At the DFT (PBE) level, Re2MoTi (Fm-3m) (-2% biaxial strain in the (110) plane) shows a lowest optical phonon at the zone centre (negative if imaginary) of 173.7 cm⁻¹.
According to DFT (PBEsol), Heusler TiFe2Sn (Fm-3m) has a lowest optical phonon at the zone centre (negative if imaginary) of 236.1 cm⁻¹.
At the PET-MAD-S 1.6 (machine-learned potential) level, Sb4Te2Se (R-3m) (remark: doubtful: it relaxed to a cell whose proportions differ from the given one's by over 8%) shows a lowest optical phonon at the zone centre (negative if imaginary) of 22.32 cm⁻¹.
At the SevenNet-0 (machine-learned potential) level, CuCs2AsBr6 (Fm-3m) shows a lowest optical phonon at the zone centre (negative if imaginary) of -92.77 cm⁻¹.